formula	case	functional	remark	avg. bond length (stretching bonds) [Å]
(101)-oriented alpha-cristobalite SiO$_{2}$ with 4.9 Q3 Si-OH surface sites per nm²	band of the symmetric Mo-Cl stretch of Cl bonded to Mo (mixed with the skeletal bend at Mo bonded to two Cl and three O; torsion of OH bonded to Si; one mode per cell) at the reacting site after the step O-MoOCl3* + H2O → O-MoOCl2(OH)* + HCl (earlier: MoOCl4 binds at O-H and loses Cl as HCl), 1.6 nm² cell	rev-vdW-DF2	the product may have lower forms	2.375